DFT results

baddeleyite-type HfO2, W_Hf defect, charge -2, spin 1, about C1 symmetry, nucleus: Hf with 7 O at 2.04 to 2.25 Å, 3.45 Å from the atom with the most spin | r2SCAN on HSE06 geometries (remark: hardly checked against measurements for such a metal; this charge is never the stable one; the isotropic part lacks core polarization) | ¹⁷⁷Hf isotropic hyperfine parameter a_iso 12.7 MHz | axial part (A∥ − A_iso)/2 of the ¹⁷⁷Hf hyperfine tensor 0.24 MHz
the gas-phase dissociative ionization e⁻ + HfEtCl → HfCl⁺ + C2H5 + 2 e⁻ | CCSD(T)//ωB97X-D3(BJ) (remark: not checked against measurements; the spin-orbit correction may lower a closed shell slightly too much) | thermochemical threshold at 0 K 10.00 eV
Heusler Ru2NbAl, grain-boundary-free, perfectly rough surfaces (p = 0), orientationally averaged | PBEsol + a Boltzmann size-effect model (remark: not checked against measurements; its bulk resistivity comes from a calculation that missed its lab check; it has a gap in HSE06, so may be no metal) | resistivity of a 5 nm wide square wire at 295 K 198 micro-ohm cm | resistivity of a 10 nm wide square wire at 295 K 114 micro-ohm cm | resistivity of a 20 nm wide square wire at 295 K 70.4 micro-ohm cm | resistivity of a 50 nm wide square wire at 295 K 43.9 micro-ohm cm
cubic Co (Fm-3m), Ru_Co defect | RPBE (remark: this method missed its lab check) | relaxation volume 3.7 Å³ | slope of the defect formation energy versus biaxial strain in the (111) plane (tensile positive) -64 meV/% | strain derivative of the defect formation energy under uniaxial tension along [100] -12 meV/%
vacancy-compensated Sm-doped Pca2₁ ZrO2, Sm on 6.25% of cation sites and vacancies on 1.56% of O sites, zero stress, single Zr30Sm2O63 SQS, homogeneous polarization switching via Pbcm, O ions crossing the cation planes | LDA (remark: the same calculation in r2SCAN+rVV10 missed its lab check; real films switch at far lower fields) | intrinsic coercive field from max. dE/dP along the path, forward switching 15.4 MV/cm | intrinsic coercive field for backward switching, from the steepest slope of the energy path 14.7 MV/cm
Si(100)-(2×1):H with one H on each dimer atom, etch step (*Ge)(*Si)(*SiH)SiH + H(g) → (*Ge)(*Si)SiH2 + *SiH• (H• breaking the Si-Si dimer bond; Ge in place of one of the site's Si neighbours), 1.18 nm² surface cell | ωB97M-V//r2SCAN+rVV10 with a CCSD(T) cluster correction (remark: not checked against measurements) | energy of reaction, separated reactants to product -1.24 eV
gaseous Al(OAc)3, name: tris(acetato)aluminium | ωB97X-D3(BJ) | net atomic charge of aluminum in the Hirshfeld scheme 0.51 e | Hirshfeld charge on each acetato ligand -0.17 e
Si2N2O (Cmc21), vacancy of N next to a vacancy of Si, charge +1, spin 1, about C1 symmetry, nucleus: Si with 1 O at 1.62 Å and 3 N at 1.72 to 1.74 Å, 1.72 Å from the atom with the most spin, mean of 2 alike | HSE06 (remark: the isotropic part lacks core polarization) | ²⁹Si principal hyperfine coupling constant (smallest in magnitude) 15.1 MHz | median-magnitude eigenvalue of A(²⁹Si) 15.9 MHz | silicon-29 hyperfine interaction along the principal axis of strongest coupling 16.1 MHz